transition-state theory on optB88-vdW//r2SCAN+rVV10 predicts that the reaction Ru(chd)(CO)2* + H2 → Ru(chd)(CO)2(H2) (which leaves the surface) on β-Si3N4(0001) with 6.0 OH and 6.0 NH per nm², carrying the product of Ru(chd)(CO)3 → Ru(chd)(CO)2* + CO (1.50 nm² periodic slab, gas held at 10 Pa) (remark: not checked against measurements; the reference surface relaxed to a lower form; the slab has a lower form) has a base-10 logarithm of the per-site net rate in s⁻¹ at 150 °C, assuming no competing reactions of -0.4, a base-10 logarithm of the per-site net rate in s⁻¹ at 250 °C, assuming no competing reactions of 0.5, a base-10 logarithm of the per-site net rate in s⁻¹ at 350 °C, assuming no competing reactions of 1.1 and a base-10 logarithm of the per-site net rate in s⁻¹ at 450 °C, assuming no competing reactions of 1.6.

transition-state theory on r2SCAN+rVV10 gives the reaction Ru(chd)(CO)3 → Ru(chd)(CO)2* + CO* (Ru(chd)(CO)3 = tricarbonyl(1,3-cyclohexadiene)ruthenium) on distorted cubic TaN(100), bare (1.54 nm² periodic slab, gas held at 10 Pa) (remark: this method missed its lab check on sticking probabilities; a structure isn't fully relaxed; the ideal slab's distortion is peculiar to this cell; the product can fall back, so it assumes a further step that takes 1 s; the saddle may be that of another motion) a base-10 logarithm of the per-site net rate in s⁻¹ at 150 °C, assuming no competing reactions of -3.5, a base-10 logarithm of the per-site net rate in s⁻¹ at 250 °C, assuming no competing reactions of -2.4, a base-10 logarithm of the per-site net rate in s⁻¹ at 350 °C, assuming no competing reactions of -1.7 and a base-10 logarithm of the per-site net rate in s⁻¹ at 450 °C, assuming no competing reactions of -1.2.

transition-state theory on ωB97M-V//r2SCAN+rVV10 predicts that the reaction O-[C6H12BO2]* + Hf(NMe2)4 → O-Hf(NMe2)3* + [C6H12BO2]NMe2 (Hf(NMe2)4 = tetrakis(dimethylamido)hafnium) at a full inhibitor layer of pinacolborane (bound by HBpin + H* → BC6H12O2* + H2; 3.3 per nm²), less one molecule per cell, on amorphous HfO2 with 6.7 OH per nm² (1.19 nm² cell, gas at 10 Pa) (remark: not checked against measurements; from a constrained structure, not a true saddle; one patch of a glass that a learned potential made; the true top may be higher; with estimated vibrations) has a base-10 logarithm of the per-site net rate in s⁻¹ at 150 °C, assuming no competing reactions of -10.4, a base-10 logarithm of the per-site net rate in s⁻¹ at 250 °C, assuming no competing reactions of -9.9 and a base-10 logarithm of the per-site net rate in s⁻¹ at 350 °C, assuming no competing reactions of -9.5.

transition-state theory on rev-vdW-DF2//r2SCAN+rVV10 gives the reaction O-H* + MoCl5 → O-MoCl4* + HCl at a full inhibitor layer of (dimethylamino)trimethylsilane (bound by SiMe3(NMe2) + H* → SiC3H9* + C2H7N; 2.5 per nm²) on α-cristobalite SiO2(101) with 4.9 single silanols per nm² (1.63 nm² cell, gas at 10 Pa) (remark: not checked against measurements; with estimated vibrations) a base-10 logarithm of the per-site net rate in s⁻¹ at 250 °C, assuming no competing reactions of -16.9, a base-10 logarithm of the per-site net rate in s⁻¹ at 400 °C, assuming no competing reactions of -13.6 and a base-10 logarithm of the per-site net rate in s⁻¹ at 550 °C, assuming no competing reactions of -11.4.

transition-state theory on rev-vdW-DF2//r2SCAN+rVV10 predicts that the reaction Ru(EtCp)2 → C14H17Ru* + H* (by C-H scission, on the surface's metal atoms; Ru(EtCp)2 = bis(ethylcyclopentadienyl)ruthenium) at a full inhibitor layer of (dimethylamino)trimethylsilane (bound by SiMe3(NMe2) → SiC3H9* + C2H6N*; 1.2 per nm²), less one molecule per cell, on O-precovered W(110) (θ = 0.5 ML, threefold hollows, 2×1 structure) (1.70 nm² periodic slab, gas held at 10 Pa) (remark: not checked against measurements; assumes that the H is carried off; with estimated vibrations) has a base-10 logarithm of the per-site net rate in s⁻¹ at 150 °C, assuming no competing reactions of 2.2, a base-10 logarithm of the per-site net rate in s⁻¹ at 250 °C, assuming no competing reactions of 1.6 and a base-10 logarithm of the per-site net rate in s⁻¹ at 350 °C, assuming no competing reactions of 1.2.

transition-state theory on optB88-vdW//r2SCAN+rVV10 gives the reaction HfCp2Me2 → Hf(C5H5)2Me* + Me* (HfCp2Me2 = bis(cyclopentadienyl)dimethylhafnium) at a full inhibitor layer of acetic acid (bound by AcOH → C2H3O2* + ½ H2; 6.7 per nm²), less one molecule per cell, on pristine Cu(111) (1.48 nm² periodic slab, gas held at 10 Pa) (remark: not checked against measurements; an unconfirmed saddle; the inhibitors move aside, over an unknown barrier; the product can fall back, so it assumes a further step that takes 1 s; with estimated vibrations) a base-10 logarithm of the per-site net rate in s⁻¹ at 150 °C, assuming no competing reactions of -22.1, a base-10 logarithm of the per-site net rate in s⁻¹ at 250 °C, assuming no competing reactions of -20.6 and a base-10 logarithm of the per-site net rate in s⁻¹ at 350 °C, assuming no competing reactions of -19.5.

transition-state theory on rev-vdW-DF2//r2SCAN+rVV10 gives the reaction Ru(chd)(CO)3 → Ru(CO)3* + chd* (Ru(chd)(CO)3 = tricarbonyl(1,3-cyclohexadiene)ruthenium) on bare Co(0001) (0.84 nm² cell, gas at 10 Pa) (remark: this method missed its lab check on sticking probabilities; crowded by its periodic images; from a constrained structure, not a true saddle; the product can fall back, so it assumes a further step that takes 1 s; with estimated vibrations) a base-10 logarithm of the per-site net rate in s⁻¹ at 150 °C, assuming no competing reactions of 1.1, a base-10 logarithm of the per-site net rate in s⁻¹ at 250 °C, assuming no competing reactions of 1.6, a base-10 logarithm of the per-site net rate in s⁻¹ at 350 °C, assuming no competing reactions of 1.7 and a base-10 logarithm of the per-site net rate in s⁻¹ at 450 °C, assuming no competing reactions of 1.8.

transition-state theory on r2SCAN+rVV10 predicts that the reaction Ru(tmm)(CO)3 → Ru(tmm)(CO)2* + CO* (Ru(tmm)(CO)3 = tricarbonyl(trimethylenemethane)ruthenium) at a full inhibitor layer of pinacolborane (bound by HBpin → HBpin*; 2.2 per nm²) on bare TiN(100) (1.78 nm² cell, gas at 10 Pa) (remark: not checked against measurements; from a constrained structure, not a true saddle; the product can fall back, so it assumes a further step that takes 1 s; with estimated vibrations) has a base-10 logarithm of the per-site net rate in s⁻¹ at 150 °C, assuming no competing reactions of -20.4, a base-10 logarithm of the per-site net rate in s⁻¹ at 250 °C, assuming no competing reactions of -19.1 and a base-10 logarithm of the per-site net rate in s⁻¹ at 350 °C, assuming no competing reactions of -18.2.

transition-state theory on optB88-vdW//r2SCAN+rVV10 predicts that the reaction NiCp2 → C10H9Ni* + H* (by C-H scission; NiCp2 = bis(cyclopentadienyl)nickel) at a full inhibitor layer of (dimethylamino)trimethylsilane (bound by SiMe3(NMe2) → SiC5H14N* + ½ H2; 1.9 per nm²), less one molecule per cell, on pristine Ru(0001) (1.57 nm² periodic slab, gas held at 10 Pa) (remark: not checked against measurements; a higher saddle may lie on the way; with estimated vibrations) has a base-10 logarithm of the per-site net rate in s⁻¹ at 150 °C, assuming no competing reactions of 0.3, a base-10 logarithm of the per-site net rate in s⁻¹ at 250 °C, assuming no competing reactions of 2.7 and a base-10 logarithm of the per-site net rate in s⁻¹ at 350 °C, assuming no competing reactions of 4.0.

transition-state theory on rev-vdW-DF2//r2SCAN+rVV10 predicts that the reaction Si3H8 → SiH(SiH3)2* + H* on Si0.5Ge0.5(100)-(2×1), with one Cl on each dimer atom (1.22 nm² cell, gas at 10 Pa) (remark: this method missed its lab check on sticking probabilities; one random arrangement of the alloy; the product can fall back, so it assumes a further step that takes 1 s; with estimated vibrations) has a base-10 logarithm of the per-site net rate in s⁻¹ at 150 °C, assuming no competing reactions of -17.0, a base-10 logarithm of the per-site net rate in s⁻¹ at 250 °C, assuming no competing reactions of -16.4, a base-10 logarithm of the per-site net rate in s⁻¹ at 350 °C, assuming no competing reactions of -16.0 and a base-10 logarithm of the per-site net rate in s⁻¹ at 450 °C, assuming no competing reactions of -15.8.

transition-state theory on r2SCAN+rVV10 predicts that the reaction O-H* + Hf(NMe2)4 → O-Hf(NMe2)3* + HNMe2 (Hf(NMe2)4 = tetrakis(dimethylamido)hafnium) at a full inhibitor layer of bis(dimethylamino)dimethylsilane (bound by SiMe2(NMe2)2 + H* → SiC4H12N* + C2H7N; 1.9 per nm²) on disordered RuO2 layer on Ru(0001), with 3.8 OH per nm² (a model of ruthenium's native oxide) (1.57 nm² periodic slab, gas held at 10 Pa) (remark: not checked against measurements; from a constrained structure, not a true saddle; one patch of a glass that a learned potential made; the top may be a constrained point on the way into the layer; with estimated vibrations) has a base-10 logarithm of the per-site net rate in s⁻¹ at 150 °C, assuming no competing reactions of -1.8, a base-10 logarithm of the per-site net rate in s⁻¹ at 250 °C, assuming no competing reactions of -2.5 and a base-10 logarithm of the per-site net rate in s⁻¹ at 350 °C, assuming no competing reactions of -2.9.

transition-state theory on HSE06-D3(BJ)//r2SCAN+rVV10 gives the reaction C3H9OSi* + H2O → C3H10OSi + OH* at a full inhibitor layer of (dimethylamino)trimethylsilane (bound by SiMe3(NMe2) + H* → SiC3H9* + C2H7N; 2.8 per nm²) on wurtzite CoO(0001) with 5.7 bridging OH per nm² (a model of cobalt's native oxide) (1.40 nm² cell, gas at 10 Pa) (remark: r2SCAN+rVV10 missed its lab check on layers' densities and losses; a higher saddle may lie on the way; includes a rearrangement of the surface; the saddle may be that of another motion; the top comes before the co-reactant splits) a base-10 logarithm of the per-site net rate in s⁻¹ at 150 °C, assuming no competing reactions of -4.7, a base-10 logarithm of the per-site net rate in s⁻¹ at 250 °C, assuming no competing reactions of -3.3, a base-10 logarithm of the per-site net rate in s⁻¹ at 350 °C, assuming no competing reactions of -2.7 and a base-10 logarithm of the per-site net rate in s⁻¹ at 450 °C, assuming no competing reactions of -2.3.